First-principles data

triclinic NiGe2O5 [P1] by r²SCAN+U → energy of formation -1.7 eV per atom
orthorhombic MnFeB2 [Pmn21] by GGA-PBEsol → energy of formation -0.5 eV per atom
tetragonal Ni6PtGa [P4/mmm] by GGA-PBEsol → energy of formation -0.2 eV per atom
triclinic ZrMo2O5 [P-1] by r²SCAN → energy of formation -2.5 eV per atom
trigonal Bi2Ge2Te2Se3 [P-3m1] by vdW-DF3-opt2 → energy of formation -0.2 eV per atom
trigonal Be3P2 [P-3m1] by r²SCAN → energy of formation -0.3 eV per atom
rhombohedral Mn3FeSi4 [R3] by r²SCAN → energy of formation -0.3 eV per atom
Ag2ZnSiS4 [I-4] by r²SCAN+rVV10 → energy of formation -0.6 eV per atom
Ni4P5 [C2/m], no spin by r²SCAN+rVV10 → energy of formation -0.4 eV per atom
trigonal ZnTi2GeS6 [P-3m1] by r²SCAN+rVV10 → energy of formation -1.0 eV per atom
Sc2CSe [R-3m] by r²SCAN → energy of formation -1.4 eV per atom
Fe2Se3 [R-3c] by r²SCAN → energy of formation -0.3 eV per atom